DFT results

Crystal, Symmetry, Theory, Result
monoclinic Cu5 Pd1, C2/m, DFT-r2SCAN, plasma frequency 7.12 eV; rms Fermi velocity 8.93 ×10⁵ m/s; resistivity times mean free path 8.95 ×10⁻¹⁶ Ω m²; lowest plasma frequency 6.75 eV; highest plasma frequency 7.80 eV; resistivity times mean free path along best axis 7.79 ×10⁻¹⁶ Ω m²
trigonal In2 Sn2 Sr1, P-3m1, DFT-r2SCAN, plasma frequency 2.26 eV; rms Fermi velocity 5.74 ×10⁵ m/s; resistivity times mean free path 59.4 ×10⁻¹⁶ Ω m²; lowest plasma frequency 1.71 eV; highest plasma frequency 2.48 eV; resistivity times mean free path along best axis 51.2 ×10⁻¹⁶ Ω m²
tetragonal Co5 Ti4 W1, P4/mmm, DFT-r2SCAN, plasma frequency 3.58 eV; rms Fermi velocity 3.45 ×10⁵ m/s; resistivity times mean free path 14.4 ×10⁻¹⁶ Ω m²; lowest plasma frequency 2.61 eV; highest plasma frequency 3.98 eV; resistivity times mean free path along best axis 11.7 ×10⁻¹⁶ Ω m²
rhombohedral chromium aluminum carbide, R3m, DFT-r2SCAN, plasma frequency 2.82 eV; rms Fermi velocity 2.88 ×10⁵ m/s; resistivity times mean free path 19.3 ×10⁻¹⁶ Ω m²; lowest plasma frequency 0.97 eV; highest plasma frequency 3.39 eV; resistivity times mean free path along best axis 13.5 ×10⁻¹⁶ Ω m²
orthorhombic Ba1 In4 Pt1, Cmcm, DFT-r2SCAN, plasma frequency 4.40 eV; rms Fermi velocity 7.36 ×10⁵ m/s; resistivity times mean free path 19.9 ×10⁻¹⁶ Ω m²; lowest plasma frequency 3.32 eV; highest plasma frequency 5.51 eV; resistivity times mean free path along best axis 12.9 ×10⁻¹⁶ Ω m²
cubic Co1 Rh1 Sn1 Zn1, F-43m, DFT-r2SCAN, plasma frequency 4.80 eV; rms Fermi velocity 6.71 ×10⁵ m/s; resistivity times mean free path 14.8 ×10⁻¹⁶ Ω m²
monoclinic La6 Rh3 Sn1, P21/m, DFT-r2SCAN, plasma frequency 1.60 eV; rms Fermi velocity 1.94 ×10⁵ m/s; resistivity times mean free path 41.0 ×10⁻¹⁶ Ω m²; lowest plasma frequency 1.38 eV; highest plasma frequency 1.72 eV; resistivity times mean free path along best axis 36.5 ×10⁻¹⁶ Ω m²
tetragonal Au4 Hf3, I4/mmm, DFT-r2SCAN, plasma frequency 3.86 eV; rms Fermi velocity 5.58 ×10⁵ m/s; resistivity times mean free path 19.5 ×10⁻¹⁶ Ω m²; lowest plasma frequency 2.30 eV; highest plasma frequency 4.44 eV; resistivity times mean free path along best axis 14.7 ×10⁻¹⁶ Ω m²